When a C substitutional on N (site 2 of 6) in Al2GaN3 (P3m1) (C doping level: 4.17%) is calculated with PBEsol (remark: doubtful), the net spin moment of the cell is 0.466 μB and the largest spin moment on one atom is 0.169 μB.
When neutral antisite In on the As sublattice (next to 3 Ga and 1 In) in ordered In0.5Ga0.5As (P3m1) (36-atom supercell) is calculated with HSE06 (remark: doubtful), the net spin moment of the cell is 0.000 μB.
We ran PBEsol on a neutral H interstitial in TaNbO5 (Pm) (28-atom cell) and found that its net spin moment of the cell is 1 μB and its largest spin moment on one atom is 0.249 μB.
We ran PBE0 on a neutral Nb vacancy (site 4 of 4) in Nb2TaP3 (Cm) (36-atom supercell) (remark: doubtful) and found that its net spin moment of the cell is 0.500 μB and its largest spin moment on one atom is 0.108 μB.
We ran PBE+D3(BJ) on a neutral Zn vacancy in ordered Cd0.5Zn0.5SnO3 (R3) (40-atom supercell) and found that its net spin moment of the cell is 2.001 μB and its largest spin moment on one atom is 0.134 μB.
When a Sn substitutional on As (next to 4 Ga) in AlGa2PAs2 (P3m1) (1 out of 8) is calculated with AM05 (remark: doubtful: the moment doesn't fit the electron count, so bands are partly filled on this k-mesh), the net spin moment of the cell is 0.547 μB and the largest spin moment on one atom is 0.166 μB.
When a neutral O vacancy (next to 2 Ti) in BaTiO3 (Pm) (under -1% of biaxial strain in the (001) plane, 30-atom cell) is calculated with WC (remark: doubtful: the moment doesn't fit the electron count, so bands are partly filled on this k-mesh), the net spin moment of the cell is 1.429 μB and the largest spin moment on one atom is 0.378 μB.
When a neutral Na vacancy (next to 4 Br and 2 Cl) in Na3Cl2Br (I4/mmm) (30-atom cell) is calculated with PBEsol, the net spin moment of the cell is 1 μB and the largest spin moment on one atom is 0.144 μB.
We ran PBEsol+U on an In substitutional on Cd (site 2 of 2) in MnCd2S3 (P3m1) (In doping level: 25%) (remark: not the ground state; doubtful: the moment doesn't fit the electron count, so bands are partly filled on this k-mesh) and found that its net spin moment of the cell is 9.939 μB and its largest spin moment on one atom is 4.553 μB.
When an Ag substitutional on Be (site 1 of 3) in ZnBe3Te4 (R3m) (1 out of 12) is calculated with LDA (remark: doubtful), the net spin moment of the cell is 0.209 μB and the largest spin moment on one atom is 0.024 μB.
When S substituting for I in CsKHI (P4mm) (1 in 8) is calculated with optB88-vdW, the net spin moment of the cell is 1 μB and the largest spin moment on one atom is 0.258 μB.
We ran optB86b-vdW on a neutral Ti vacancy in ordered Zr0.5Ti0.5O2 (Pmc21) (24-atom supercell) and found that its net spin moment of the cell is 2 μB and its largest spin moment on one atom is 0.819 μB.
When a neutral Sb vacancy (site 4 of 5) in Al6Sb5As (Pm) (24-atom supercell) is calculated with LDA (remark: doubtful), the net spin moment of the cell is 0.243 μB and the largest spin moment on one atom is 0.057 μB.
We ran LDA on a neutral Li interstitial in MnMoO4 (P2/c) (24-atom cell) (remark: not the ground state; doubtful: the moment doesn't fit the electron count, so bands are partly filled on this k-mesh) and found that its net spin moment of the cell is 10.11 μB and its largest spin moment on one atom is 2.053 μB.
When a Ni substitutional on Co in Al2Co3Ir3 (P-6m2) (Ni doping level: 16.7%) is calculated with PBEsol (remark: doubtful), the net spin moment of the cell is 8.056 μB.
When Cd substituting for Al (site 1 of 3) in GaAl3N4 (Pm) (1 in 12) is calculated with LDA, the net spin moment of the cell is 1 μB and the largest spin moment on one atom is 0.441 μB.
We ran r2SCAN on a Ti substitutional on In in ordered Sc0.5In0.5N (R-3m) (+1.6% biaxial strain in the (0001) plane (cubic {111}), 7.69% Ti substitution) and found that its net spin moment of the cell is 1 μB and its largest spin moment on one atom is 0.568 μB.
We ran r2SCAN on Cu substituting for Mg (next to 2 As and 3 Br) in Mg4AsBr3Cl2 (P-62m) (25% Cu) (remark: doubtful) and found that its net spin moment of the cell is 0.200 μB and its largest spin moment on one atom is 0.058 μB.
We ran PBEsol on a Zr substitutional on Ta in ditantalum pentoxide (Ta2O5) (Pbam) (1 out of 8) and found that its net spin moment of the cell is 1 μB and its largest spin moment on one atom is 0.091 μB.
When a Zr substitutional on Y in M'-type yttrium orthotantalate (1 out of 4) is calculated with PBE, the net spin moment of the cell is 0.993 μB and the largest spin moment on one atom is 0.145 μB.
When a Pb substitutional on Al (site 2 of 2) in Al2InP3 (P3m1) (1 out of 8) is calculated with PBE (remark: doubtful: the moment doesn't fit the electron count, so bands are partly filled on this k-mesh), the net spin moment of the cell is 0.554 μB and the largest spin moment on one atom is 0.074 μB.
We ran PBEsol on a Ga substitutional on W in a sheet of ordered W0.5Mo0.5S2 (Ga doping level: 16.7%) (remark: doubtful) and found that its net spin moment of the cell is 0.498 μB and its largest spin moment on one atom is 0.118 μB.
When V substituting for Si in Zr3SiO8 (P-43m) (1 in 4) is calculated with PBEsol, the net spin moment of the cell is 1 μB and the largest spin moment on one atom is 0.928 μB.
We ran PBEsol on a neutral Zr vacancy in ordered Hf0.5Zr0.5O2 (Pc) (24-atom supercell) (remark: doubtful) and found that its net spin moment of the cell is 0.374 μB and its largest spin moment on one atom is 0.093 μB.